Crystal & Space group & System & Method & Result \\
\hline
ordered ZnS$_{0.625}$Se$_{0.25}$Te$_{0.125}$ & P3m1 & (0001)-plane biaxial strain: -1.5% & GGA-PBEsol & median photon energy hν for optical transitions 5.537 eV; E(ε) − E(0) 4.814 meV per atom; mean biaxial stress (tension positive) -2.226 GPa \\
SiCl$_{3}$ & R$\bar{3}$ & - & HSE06+BSE & median photon energy hν for optical transitions 9.200 eV \\